Computed values

amorphous InGaZnO4 quenched at 270 K/ps, Zn atom (bonded to 4 O; 3.95 Å from the defect) at an O vacancy (charge 0; the missing O was bonded to 2 In and 2 Zn; nearest metals Zn at 1.7 Å, In at 1.9 Å, In at 2.1 Å, Zn at 2.6 Å and Zn at 3.2 Å) by LAK on r²SCAN geometries (remark: such values missed their lab check; a learned potential made the glass) → ⁶⁷Zn quadrupole coupling C_Q (eQV_zz/h) 31.1 MHz